Simulation summary

According to DFT (LDA), the neutral yttrium vacancy (V_{Y}) (next to 2 As, 1 Ga and 3 Se) in As2GaSe3Y6 [C2/m] (36-atom cell) has a DOS within ~0.4 eV of EF of 0.321 states/eV per atom.
According to DFT-r2SCAN, the (11-20) face of GeMgO6Y2 [R-3] (8.1 Å film) has a specific surface energy of 1.3 J/m^2.
According to DFT (LDA), the neutral bromine vacancy (Vac_{Br}) (next to 1 Mn and 2 V) in Br6MnV2 [C2/m] (27-atom cell, from the pure elements) (remark: not the ground state; doubtful: it includes the strain energy of another functional's geometry) has an E_f of 4.4 eV.
According to DFT-r2SCAN, the neutral germanium vacancy (V_{Ge}) (4-fold site) in Ge3NiPt4Sr2 [P-4m2] (30-atom cell) has a DOS within ~0.4 eV of EF of 0.632 states/eV per atom.